First-principles data

We ran r²SCAN+rVV10 and r²SCAN on Cs₃Sb₂Br₉ (space group P-3m1) and found that its hole polaron binding is 104 meV.
We ran r²SCAN+rVV10 and r²SCAN on In₅As₃S₃ (space group Pmm2) and found that its hole polaron binding is 19 meV.
We ran r²SCAN+rVV10 and r²SCAN on In₂Te₂S (space group Imm2) and found that its hole polaron binding is 20 meV and its hole polaron mass is 0.65 m_e.